Computed values

Q: What does DFT (PBEsol) give for Nb6NiAu (Pm-3)?
A: The volume per atom is 16.7 Å³ per atom.

Task: estimate the r2SCAN meta-GGA result for the Cu-Co-Ni compound Cu<sub>3</sub>Co<sub>4</sub>Ni<sub>5</sub> (#25) (under 5 GPa pressure).
Answer: lattice constant a 3.412 Å, cell parameter along the b axis 3.543 Å, lattice constant c 10.59 Å, mass density 9.338 g/cm^3, mean distance to the closest neighbouring atom 2.442 Å and d<sub>min</sub>(Co–first shell) 2.420 Å